{"formula": "AlN (0001) face with adsorbed fluorine (F/top-layer Al atomic ratio = 0.75)", "case": "surface F atom (bonded to Al; level with the adsorbate-free surface's top heavy atom; one of 2 alike) beside reacted SiH2Cl2 (split into ClH2Si (on Al and F) and Cl (on Al)), coverage 1.00 × 10¹⁴ cm⁻²", "xc": "r2SCAN+rVV10", "remark": "the slab has an unscreened polarization field; other products may be lower", "bond length F-Al [Å]": 1.65}